HfLaO<sub>5</sub>Sc (space group Pnma) by r2SCAN meta-GGA => volume per atom 12.7 Å³ per atom
ordered NiSe<sub>0.5</sub>S<sub>0.5</sub> (space group Pmma) by r²SCAN+rVV10 => volume per atom 14.9 Å³ per atom
GeY<sub>2</sub> (space group P-62m) by r2SCAN meta-GGA => volume per atom 25.8 Å³ per atom
NTa<sub>2</sub> (space group P-31m), no spin by r2SCAN meta-GGA => volume per atom 13.3 Å³ per atom